{"formula": "(111) face of bare aluminum", "case": "ordered monolayer of the sulfonic acid C4H10O3S (R-SO3H → RSO3* + ½ H2, R = butyl), molecular coverage 4.84 nm⁻², 1 per periodic cell", "xc": "rev-vdW-DF2", "remark": "not checked against measurements", "surface work function prior to functionalisation [eV]": 4.30}